a-SiO$_2$ terminated by OH at an areal density of 4.1 nm⁻², band of the Si-O stretch of OH bonded to Si (mixed with the motion of the slab's own bonds; the lower in wavenumber of 2 such; 4 modes per cell) at the reacting site before the step O-H* + Si(nPr)(OMe)3 → O-Si(OMe)3* + C3H8, cell covering 1.5 square nanometres | PBEsol (remark: one small patch, and a learned potential made the glass) | bond length averaged over the stretching bonds 1.632 Å